## Ba2Sc8Ir5Al3 (I4/mmm), (001) surface plane
GGA-PBEsol results
surface energy γ: 0.2 J/m2

## Ba8Sn3Sb4O24 (Cmmm), (010) surface
r²SCAN results
remark: may be polar
surface energy γ: 1.2 J/m2

## ScZrPt2 (Fm-3m)
r²SCAN results
average volume per atom: 18 Å^3/atom

## Hf3Ti4TlPbB12 (P3m1)
r²SCAN results
bulk modulus: 158 GPa

## Mg25Al2O28 (C2/m)
r²SCAN results
G-modulus: 129 GPa
elastic modulus: 309 GPa

## Sr2HfZrS6 (P21/c)
r²SCAN results
magnetization M: 0.0 μB per atom

## V24Si24SbAs22Te (P4mm)
r²SCAN results
average volume per atom: 14 Å^3/atom

## Cu3Nb7O19 (P63/m)
HSE results
calculated electronic band gap: 1.7 eV